Computed values

[r2SCAN] orthorhombic cesium silver titanium selenide (Cs₂Ag₂TiSe₄) [C222, no. 21]: CBM effective mass = 0.87 m_e
[rVV10] Hg2Br3I [Cm]: CBM effective mass = 0.32 m_e
[r²SCAN+rVV10] rhombohedral lead tin bromide (Pb₂SnBr₆) [R-3m, no. 166]: CBM effective mass = 0.45 m_e
[PBEsol] ZnSnO3 [R32]: CBM effective mass = 0.19 m_e
[r2SCAN] trigonal SrMg₂P₂O₈ [P-3, no. 147]: CBM effective mass = 0.51 m_e
[LAK] rhombohedral ordered Ga₀.₅Al₀.₅BN₂ [R3m, no. 160]: CBM effective mass = 0.43 m_e
[mBJ] triclinic MgAl₂SeS₂Te [P1, no. 1]: CBM effective mass = 0.42 m_e
[rVV10] trigonal zirconium tin platinum sulfide (Zr₂Sn₂PtS₁₀) [P-3m1, no. 164]: CBM effective mass = 0.58 m_e
[r²SCAN+D3(BJ)] trigonal diphosphorus triselenide [P-3m1, no. 164] (remark: doubtful: the gap is so narrow that the bands may be inverted): CBM effective mass = 0.10 m_e
[MGGAC] AlInW2O8 [P-3m1] (remark: doubtful): CBM effective mass = 2.24 m_e
[optB88-vdW] Li2CaMgCl6 [R3]: CBM effective mass = 0.44 m_e
[PBEsol] cubic cesium sodium lutetium iodide (Cs₂NaLuI₆) [Fm-3m, no. 225]: CBM effective mass = 0.83 m_e
[TASK] trigonal magnesium beryllium cadmium telluride (Mg₂BeCd₃Te₆) [P3m1, no. 156]: CBM effective mass = 0.20 m_e
[LDA] ScIn3Se6 [R3m] (remark: doubtful: the gap is so narrow that the bands may be inverted): CBM effective mass = 0.27 m_e
[LAK] monoclinic magnesium niobium bismuth nitride (Mg₄NbBiN₆) [Cm, no. 8]: CBM effective mass = 0.57 m_e
[r²SCAN-L] Na3NbSe4 [I-43m]: CBM effective mass = 1.02 m_e